[PBEsol+U] Sr2CuCrO3S (space group Pmmn, orthorhombic), spins up-down-up-down: maximum local spin moment = 2.345 μB, E − E(FM start) = -1.268 meV per Cr atom
[r2SCAN meta-GGA] KLiMnCl6 (space group P312): computed band-gap energy = 1.70 eV